Relaxed structures from a DFT study of Re on Si's site at the 90° Shockley partial in Si (Fd-3m)

They can include metastable forms and reference structures, such as a clean host or a free molecule. Learned potentials proposed many of the starting structures, and made any amorphous part.

The defect in the dipole's cell (ReSi575, net moment 1 μB), relaxed in r2SCAN:
576
Lattice="18.8602 -18.9094 0.0129 21.0645 18.9094 -0.0214 0 0 15.3992" pbc="T T T"
Si 19.64 -16.149 0.018
Si 21.828 -15.347 0.019
Si 15.07 -12.999 0.014
Si 21.738 -12.989 0.014
Si 17.291 -12.203 0.016
Si 23.923 -12.159 0.014
Si 10.549 -9.869 0.015
Si 17.261 -9.838 0.013
Si 23.9 -9.818 0.011
Si 19.487 -9.053 0.013
Si 19.517 -6.693 0.014
Si 26.128 -6.696 0.007
Si 8.26 -5.884 0.009
Si 15.069 -5.897 0.006
Si 21.744 -5.903 0.012
Si 28.344 -5.939 0.029
Si 15.166 -3.531 0.006
Si 21.836 -3.544 0.019
Si 3.682 -2.756 0.019
Si 17.44 -2.757 0.007
Si 24.065 -2.752 0.021
Si 17.737 -0.408 0.014
Si 1.082 0.397 0.029
Si 19.975 0.397 -0.005
Si 20.258 2.747 0.005
Si 34.014 2.702 0.012
Si 7.34 2.793 0.002
Si 13.743 2.895 0.017
Si 29.33 3.421 0.039
Si 22.508 3.544 0.004
Si 36.223 3.546 0.003
Si 15.953 3.604 0.007
Si 29.361 5.821 0.017
Si 16.016 5.939 0.01
Si 22.617 5.902 0.002
Si 31.607 6.638 -0.003
Si 18.226 6.71 0.002
Si 24.861 6.678 0.004
Si 24.893 9.045 0.001
Si 11.644 9.068 -0.009
Si 18.25 9.056 0.005
Si 13.852 9.822 0.027
Si 20.457 9.849 -0.003
Si 27.129 9.827 0.012
Si 20.425 12.205 -0.005
Si 27.104 12.203 0
Si 16.027 12.938 -0.009
Si 22.633 12.996 -0.007
Si 22.539 15.355 -0.009
Si 18.117 16.135 -0.008
Si 28.398 -3.597 0.09
Si 3.349 -0.397 0.08
Si 7.63 0.43 0.071
Si 13.833 12.154 0.061
Si 30.604 -2.851 0.167
Si 13.347 0.613 0.263
Si 31.137 -0.609 0.663
Si 11.134 0.618 1.255
Si 33.341 -0.607 1.661
Si 11.719 -3.425 1.806
Si 10.577 2.87 1.76
Si 16.323 -16.147 1.94
Si 18.524 -15.345 1.943
Si 18.423 -12.988 1.939
Si 25.024 -12.957 1.924
Si 13.896 -12.257 1.937
Si 20.63 -12.197 1.938
Si 13.892 -9.864 1.93
Si 20.598 -9.841 1.935
Si 27.188 -9.818 1.91
Si 16.132 -9.063 1.94
Si 29.407 -9.097 1.93
Si 9.431 -9.044 1.941
Si 22.806 -9.041 1.937
Si 29.402 -6.778 1.939
Si 16.165 -6.687 1.943
Si 22.833 -6.691 1.936
Si 9.435 -6.638 1.929
Si 18.412 -5.908 1.941
Si 25.049 -5.909 1.932
Si 11.687 -5.825 1.869
Si 25.137 -3.558 1.937
Si 4.836 -3.534 1.947
Si 18.511 -3.544 1.946
Si 33.754 -2.896 1.929
Si 20.76 -2.751 1.94
Si 14.056 -2.701 1.91
Si 21.042 -0.4 1.914
Si 27.608 -0.428 1.874
Si 23.314 0.39 1.863
Si 37.707 0.402 1.912
Si 23.618 2.74 1.917
Si 4.075 2.762 1.934
Si 16.966 2.754 1.936
Si 32.731 3.383 1.929
Si 19.192 3.546 1.932
Si 25.912 3.488 1.91
Si 6.226 3.61 1.906
Si 12.711 3.732 1.922
Si 32.72 5.798 1.919
Si 19.297 5.901 1.928
Si 25.987 5.866 1.916
Si 12.734 6.04 1.931
Si 14.95 6.737 1.935
Si 21.521 6.698 1.926
Si 8.342 6.769 1.864
Si 28.267 9.025 1.935
Si 14.956 9.064 1.947
Si 21.556 9.058 1.925
Si 17.155 9.846 1.93
Si 23.781 9.848 1.922
Si 17.122 12.188 1.929
Si 23.757 12.213 1.921
Si 19.313 12.988 1.922
Si 25.981 13.009 1.925
Si 19.22 15.339 1.917
Si 21.403 16.144 1.916
Si 21.08 18.502 1.924
Si 31.595 -6.014 2.022
Si 27.352 -2.783 1.993
Si 7.059 -2.705 1.956
Si 14.527 -0.373 2.01
Si 4.479 0.415 2
Si 16.745 0.4 1.961
Si 30.382 2.644 2.028
Si 28.25 6.624 1.956
Si 31.581 -3.69 2.095
Si 6.793 -0.338 2.107
Si 29.805 0.339 2.319
Si 11.232 -0.341 3.462
Si 34.252 0.336 3.677
Si 9.468 3.685 3.696
Si 26.09 -9.068 3.843
Si 12.776 -9.033 3.847
Si 12.792 -6.633 3.825
Si 10.659 -2.648 3.754
Si 24.291 -0.404 3.823
Si 36.566 -0.418 3.783
Si 1.102 0.405 3.844
Si 26.508 0.372 3.766
Si 33.986 2.702 3.827
Si 13.684 2.784 3.828
Si 22.521 3.542 3.842
Si 36.209 3.531 3.835
Si 22.628 5.906 3.845
Si 9.45 6.01 3.766
Si 24.873 6.688 3.836
Si 18.24 9.036 3.849
Si 24.91 9.063 3.841
Si 20.447 9.838 3.85
Si 20.417 12.194 3.846
Si 27.148 12.251 3.845
Si 22.624 12.986 3.844
Si 22.525 15.342 3.839
Si 18.113 16.146 3.837
Si 19.647 -16.145 3.868
Si 21.832 -15.341 3.87
Si 15.064 -13.012 3.858
Si 21.734 -12.99 3.863
Si 17.288 -12.214 3.861
Si 23.926 -12.192 3.859
Si 10.547 -9.873 3.862
Si 17.263 -9.849 3.86
Si 23.891 -9.849 3.858
Si 19.488 -9.06 3.86
Si 19.521 -6.7 3.859
Si 26.093 -6.74 3.856
Si 28.309 -6.041 3.86
Si 15.053 -5.87 3.865
Si 21.745 -5.904 3.86
Si 8.323 -5.804 3.863
Si 28.334 -3.735 3.885
Si 34.822 -3.613 3.879
Si 15.124 -3.493 3.872
Si 21.847 -3.549 3.857
Si 8.311 -3.388 3.854
Si 3.659 -2.766 3.863
Si 24.074 -2.758 3.858
Si 17.417 -2.743 3.871
Si 3.335 -0.405 3.869
Si 17.72 -0.394 3.922
Si 13.429 0.426 3.901
Si 19.991 0.397 3.871
Si 20.27 2.749 3.854
Si 26.982 2.7 3.872
Si 7.294 2.894 3.857
Si 15.901 3.552 3.857
Si 29.355 5.819 3.913
Si 15.994 5.903 3.858
Si 31.607 6.632 3.853
Si 18.209 6.687 3.852
Si 11.643 6.773 3.854
Si 11.64 9.093 3.863
Si 13.858 9.815 3.878
Si 27.151 9.858 3.852
Si 13.843 12.137 3.911
Si 16.022 12.954 3.861
Si 30.468 -2.871 4.027
Si 29.321 3.42 3.976
Si 7.703 0.604 4.124
Si 29.907 -0.619 4.526
Si 9.906 0.609 5.125
Si 27.692 -0.611 5.512
Si 10.444 2.853 5.629
Si 11.709 -3.434 5.74
Si 33.414 -0.433 5.712
Si 37.696 0.395 5.703
Si 8.357 6.751 5.717
Si 21.103 18.51 5.741
Si 16.299 -16.155 5.785
Si 18.507 -15.356 5.792
Si 18.413 -12.997 5.79
Si 25.023 -12.942 5.798
Si 13.94 -12.208 5.783
Si 20.622 -12.207 5.79
Si 20.588 -9.851 5.788
Si 13.915 -9.832 5.77
Si 27.195 -9.826 5.764
Si 22.796 -9.057 5.783
Si 29.401 -9.063 5.798
Si 9.43 -9.048 5.788
Si 16.15 -9.048 5.782
Si 16.18 -6.681 5.779
Si 22.818 -6.711 5.786
Si 29.396 -6.741 5.808
Si 9.434 -6.647 5.785
Si 31.603 -6.004 5.843
Si 18.425 -5.905 5.783
Si 25.029 -5.94 5.782
Si 11.681 -5.832 5.764
Si 4.821 -3.552 5.78
Si 25.091 -3.604 5.79
Si 18.531 -3.546 5.782
Si 27.301 -2.892 5.782
Si 33.709 -2.795 5.782
Si 7.029 -2.708 5.771
Si 14.015 -2.695 5.82
Si 20.782 -2.75 5.784
Si 21.06 -0.4 5.789
Si 4.318 0.409 5.821
Si 16.586 0.407 5.846
Si 23.297 0.407 5.768
Si 16.953 2.749 5.785
Si 4.079 2.774 5.783
Si 23.597 2.757 5.777
Si 19.188 3.539 5.776
Si 25.867 3.542 5.768
Si 32.857 3.505 5.785
Si 6.235 3.632 5.801
Si 12.658 3.584 5.755
Si 12.703 5.929 5.764
Si 19.295 5.898 5.776
Si 25.969 5.904 5.771
Si 32.783 5.878 5.774
Si 14.917 6.691 5.783
Si 21.523 6.688 5.772
Si 28.228 6.664 5.807
Si 14.941 9.029 5.796
Si 21.557 9.049 5.772
Si 28.259 9.049 5.785
Si 17.147 9.814 5.775
Si 23.782 9.834 5.769
Si 17.126 12.155 5.77
Si 23.753 12.199 5.766
Si 19.31 12.987 5.769
Si 25.974 12.993 5.769
Si 19.224 15.344 5.761
Si 21.41 16.147 5.764
Si 31.584 -3.681 5.896
Si 6.527 -0.373 5.883
Si 14.263 -0.333 5.947
Si 30.634 2.675 5.886
Si 31.228 0.366 6.173
Si 9.813 -0.372 7.31
Si 26.761 0.367 7.503
Si 10.408 -2.681 7.597
Si 24.449 -0.402 7.634
Si 34.515 0.368 7.601
Si 9.464 3.679 7.589
Si 9.441 6.002 7.644
Si 19.641 -16.149 7.718
Si 21.829 -15.346 7.719
Si 15.071 -12.997 7.714
Si 21.739 -12.988 7.715
Si 17.293 -12.202 7.717
Si 23.924 -12.158 7.714
Si 10.549 -9.866 7.715
Si 17.263 -9.836 7.713
Si 23.901 -9.816 7.711
Si 12.785 -9.053 7.697
Si 19.489 -9.05 7.713
Si 26.108 -9.033 7.689
Si 12.814 -6.668 7.675
Si 19.52 -6.69 7.714
Si 26.13 -6.693 7.706
Si 8.26 -5.884 7.709
Si 15.07 -5.896 7.706
Si 21.748 -5.898 7.712
Si 28.342 -5.925 7.728
Si 28.393 -3.582 7.741
Si 34.825 -3.637 7.674
Si 8.186 -3.51 7.698
Si 15.167 -3.53 7.705
Si 21.856 -3.539 7.713
Si 3.682 -2.757 7.719
Si 17.44 -2.757 7.706
Si 24.092 -2.746 7.712
Si 17.736 -0.407 7.713
Si 36.726 -0.412 7.661
Si 1.082 0.397 7.728
Si 19.974 0.398 7.694
Si 20.258 2.748 7.705
Si 27.017 2.716 7.65
Si 34.015 2.703 7.712
Si 7.339 2.793 7.702
Si 13.743 2.895 7.718
Si 29.332 3.43 7.743
Si 22.508 3.545 7.704
Si 36.224 3.547 7.703
Si 15.953 3.605 7.707
Si 29.362 5.828 7.719
Si 16.016 5.939 7.709
Si 22.617 5.903 7.702
Si 31.609 6.642 7.697
Si 11.646 6.742 7.685
Si 18.227 6.71 7.702
Si 24.861 6.68 7.703
Si 24.893 9.046 7.701
Si 11.645 9.065 7.693
Si 18.25 9.056 7.704
Si 13.854 9.817 7.721
Si 20.458 9.849 7.697
Si 27.129 9.828 7.712
Si 13.836 12.147 7.749
Si 20.425 12.204 7.694
Si 27.104 12.204 7.7
Si 16.027 12.937 7.685
Si 22.633 12.995 7.693
Si 22.539 15.354 7.691
Si 18.116 16.134 7.684
Si 3.348 -0.397 7.78
Si 7.629 0.43 7.771
Si 30.607 -2.86 7.856
Si 13.348 0.613 7.964
Si 31.134 -0.617 8.359
Si 11.134 0.618 8.955
Si 33.338 -0.613 9.359
Si 11.719 -3.424 9.506
Si 27.586 -0.383 9.54
Si 10.578 2.87 9.461
Si 16.324 -16.147 9.641
Si 18.525 -15.344 9.643
Si 18.424 -12.988 9.639
Si 25.025 -12.955 9.624
Si 13.895 -12.258 9.637
Si 20.631 -12.195 9.638
Si 13.892 -9.865 9.629
Si 20.6 -9.839 9.635
Si 27.19 -9.812 9.611
Si 16.132 -9.063 9.64
Si 29.408 -9.089 9.63
Si 9.431 -9.043 9.642
Si 22.808 -9.036 9.637
Si 29.406 -6.766 9.634
Si 16.166 -6.687 9.642
Si 22.839 -6.686 9.635
Si 9.435 -6.638 9.63
Si 18.413 -5.907 9.639
Si 25.053 -5.898 9.627
Si 11.687 -5.824 9.569
Si 4.835 -3.534 9.648
Si 18.517 -3.544 9.642
Si 25.154 -3.55 9.644
Si 33.77 -2.901 9.615
Si 20.768 -2.752 9.633
Si 14.056 -2.701 9.609
Si 21.042 -0.4 9.611
Si 23.313 0.391 9.559
Si 37.709 0.402 9.613
Si 23.619 2.74 9.616
Si 4.076 2.763 9.634
Si 16.966 2.755 9.637
Si 32.729 3.379 9.629
Si 19.193 3.546 9.633
Si 25.912 3.493 9.609
Si 6.227 3.611 9.606
Si 12.711 3.732 9.622
Si 32.719 5.796 9.619
Si 19.297 5.901 9.628
Si 25.986 5.869 9.617
Si 12.735 6.04 9.633
Si 14.951 6.738 9.635
Si 21.521 6.697 9.626
Si 8.343 6.774 9.565
Si 28.267 9.027 9.636
Si 14.956 9.065 9.645
Si 21.556 9.057 9.625
Si 17.155 9.846 9.628
Si 23.781 9.846 9.624
Si 17.121 12.189 9.625
Si 23.757 12.211 9.622
Si 19.313 12.988 9.62
Si 25.98 13.008 9.625
Si 19.216 15.338 9.612
Si 21.4 16.144 9.614
Si 21.082 18.502 9.625
Si 31.607 -6.037 9.712
Si 7.058 -2.705 9.656
Si 27.371 -2.735 9.657
Si 14.528 -0.373 9.71
Si 4.479 0.416 9.7
Si 16.746 0.401 9.661
Si 30.379 2.635 9.73
Si 28.249 6.627 9.657
Si 31.607 -3.721 9.759
Si 6.792 -0.338 9.807
Si 29.79 0.331 10.005
Si 11.233 -0.341 11.162
Si 34.25 0.328 11.376
Si 9.468 3.687 11.396
Si 12.775 -9.034 11.546
Si 26.1 -9.05 11.543
Si 12.792 -6.633 11.525
Si 28.313 -5.962 11.54
Si 10.659 -2.648 11.454
Si 24.286 -0.404 11.521
Si 36.565 -0.42 11.482
Si 1.104 0.406 11.545
Si 26.498 0.379 11.452
Si 33.984 2.695 11.525
Si 13.684 2.784 11.528
Si 22.523 3.54 11.543
Si 36.208 3.528 11.534
Si 22.628 5.904 11.546
Si 9.45 6.012 11.466
Si 24.875 6.683 11.541
Si 18.239 9.038 11.55
Si 24.91 9.059 11.543
Si 20.416 12.194 11.546
Si 27.147 12.251 11.545
Si 22.622 12.985 11.544
Si 22.522 15.342 11.539
Si 18.112 16.144 11.535
Si 19.649 -16.144 11.568
Si 21.835 -15.338 11.57
Si 15.062 -13.015 11.557
Si 21.738 -12.986 11.563
Si 17.286 -12.216 11.561
Si 23.931 -12.185 11.559
Si 10.547 -9.875 11.562
Si 17.262 -9.85 11.559
Si 23.898 -9.839 11.557
Si 19.487 -9.061 11.559
Si 19.522 -6.7 11.558
Si 26.098 -6.714 11.553
Si 15.053 -5.871 11.565
Si 21.746 -5.904 11.558
Si 8.323 -5.804 11.563
Re 28.351 -3.609 11.616
Si 34.823 -3.616 11.575
Si 15.127 -3.493 11.57
Si 21.849 -3.548 11.556
Si 8.311 -3.388 11.554
Si 3.657 -2.766 11.563
Si 24.073 -2.757 11.555
Si 17.42 -2.744 11.568
Si 3.336 -0.405 11.569
Si 17.722 -0.394 11.622
Si 13.43 0.426 11.601
Si 19.993 0.396 11.571
Si 20.271 2.748 11.554
Si 26.98 2.699 11.573
Si 7.295 2.895 11.557
Si 15.901 3.553 11.557
Si 29.354 5.817 11.612
Si 15.993 5.905 11.559
Si 31.606 6.629 11.552
Si 18.209 6.688 11.552
Si 11.642 6.778 11.554
Si 11.639 9.098 11.562
Si 13.859 9.813 11.579
Si 20.447 9.838 11.55
Si 27.15 9.858 11.553
Si 13.848 12.134 11.611
Si 16.025 12.952 11.561
Si 30.559 -2.909 11.727
Si 29.317 3.416 11.674
Si 7.703 0.605 11.823
Si 29.871 -0.675 12.2
Si 9.907 0.609 12.824
Si 27.658 -0.647 13.183
Si 10.445 2.854 13.328
Si 11.71 -3.435 13.439
Si 33.407 -0.441 13.409
Si 37.696 0.393 13.402
Si 8.358 6.756 13.415
Si 21.103 18.51 13.441
Si 16.298 -16.157 13.484
Si 18.506 -15.358 13.491
Si 18.412 -12.999 13.489
Si 25.025 -12.939 13.497
Si 13.935 -12.215 13.482
Si 20.621 -12.209 13.489
Si 20.586 -9.854 13.487
Si 13.912 -9.837 13.47
Si 27.198 -9.819 13.462
Si 16.148 -9.052 13.482
Si 22.793 -9.062 13.482
Si 29.402 -9.05 13.494
Si 9.429 -9.05 13.488
Si 16.179 -6.684 13.479
Si 22.812 -6.718 13.486
Si 29.395 -6.721 13.495
Si 9.434 -6.648 13.484
Si 25.02 -5.95 13.483
Si 31.608 -6.013 13.547
Si 18.424 -5.907 13.482
Si 11.681 -5.833 13.463
Si 4.82 -3.551 13.479
Si 25.049 -3.621 13.498
Si 18.529 -3.548 13.481
Si 20.779 -2.752 13.482
Si 33.734 -2.797 13.491
Si 7.028 -2.708 13.47
Si 14.017 -2.696 13.519
Si 21.06 -0.403 13.49
Si 4.319 0.41 13.521
Si 16.588 0.406 13.545
Si 23.298 0.403 13.47
Si 16.954 2.749 13.484
Si 4.08 2.775 13.482
Si 23.598 2.752 13.479
Si 19.189 3.538 13.475
Si 25.871 3.527 13.477
Si 32.849 3.49 13.483
Si 6.236 3.634 13.501
Si 12.658 3.586 13.455
Si 12.703 5.931 13.463
Si 19.295 5.898 13.476
Si 25.971 5.893 13.477
Si 32.777 5.868 13.473
Si 14.916 6.694 13.485
Si 21.523 6.688 13.472
Si 28.228 6.661 13.507
Si 14.939 9.033 13.5
Si 21.556 9.049 13.472
Si 28.258 9.047 13.485
Si 17.146 9.815 13.476
Si 23.781 9.834 13.47
Si 17.125 12.157 13.472
Si 23.752 12.199 13.466
Si 19.309 12.987 13.47
Si 25.973 12.993 13.468
Si 19.219 15.344 13.464
Si 21.406 16.147 13.464
Si 31.618 -3.694 13.636
Si 27.258 -2.924 13.569
Si 6.527 -0.373 13.583
Si 14.264 -0.334 13.647
Si 30.622 2.653 13.577
Si 31.205 0.33 13.856
Si 9.813 -0.372 15.009
Si 26.767 0.321 15.223
Si 10.408 -2.681 15.296
Si 24.444 -0.414 15.338
Si 34.511 0.368 15.296
Si 9.464 3.679 15.287
Si 9.442 6.003 15.342
Si 12.784 -9.055 15.397
Si 26.108 -9.035 15.389
Si 12.814 -6.669 15.374
Si 34.825 -3.637 15.393
Si 8.186 -3.51 15.397
Si 36.723 -0.412 15.359
Si 27.022 2.687 15.36
Si 11.646 6.745 15.382
